First-principles data

Compound	Symmetry	System	Theory	Remark	Result
bare β-Si3N4(0001)	-	surface Si atom (bonded to 3 N, and to Br of the adsorbate; 0.3 Å below the adsorbate-free surface's top heavy atom) beside intact adsorbed HBr, coverage 0.67 per nm²	r2SCAN on r2SCAN+rVV10 geometries	the surface is metastable, as it has a lower form; at best metastable, as a reacted form is lower	Bader charge on Si in the ground state 2.93 e; final-state Bader charge of Si, including the core-hole charge 2.67 e
Si-for-Ti substitution in amorphous TiSi	-	site-averaged	r²SCAN	a learned potential made the glass	Bader charge of Si -0.48 e; volume of the Bader basin of Si 17.6 Å^3; magnetic moment on Si 0.0 μB; nearest-neighbor distance of Si 2.46 Å
4H-SiC	P63mc	W at an interstitial site, 4H polytype, charge 0, atom: Si with 4 C at 1.78 to 1.88 Å, 4.0 Å from the defect	r²SCAN	-	ground-state Bader charge of Si 2.79 e; defect-induced change in the Bader charge on silicon 0.05 e
bare Si(100) p(2×2) surface with tilted dimers	-	Si atom (bonded to 3 Cl and Si) of intact adsorbed Si2Cl6, coverage 0.85 × 10¹⁴ cm⁻²	r2SCAN on r2SCAN+rVV10 geometries	at best metastable, as a reacted form is lower; less sure, as electrons probably drifted into a level that the hole pulls down	final-state Bader charge of Si, including the core-hole charge 1.27 e; number of electrons gained by the adsorbate on core-hole formation from Bader analysis, which overestimates the charge transfer 0.49